{"formula": "Nb4AsP3", "sg": "Cm", "case": "As-site Sb (site 1 of 2), 1 in 4", "xc": "PET-OMat-S (machine-learned potential)", "energy of substitution [eV]": 1.55}